Calculated properties

Calculations on the reaction Ru(C2H5)Cp(CO)2* → Ru(CH3CH)Cp(CO)2* + H* on Ru(0001) with harmonic transition-state theory on RPBE//rev-vdW-DF2 yield a log10 of the forward rate constant in s⁻¹ (200 °C) of 9.7, a log10 of the forward rate constant in s⁻¹ (300 °C) of 10.3, a log10 of the forward rate constant in s⁻¹ (400 °C) of 10.7, a log10 of the backward rate constant in s⁻¹ (300 °C, per site at unit coverages) of 6.2 and a log10 of the reaction probability per collision from the gas (300 °C) of -6.4.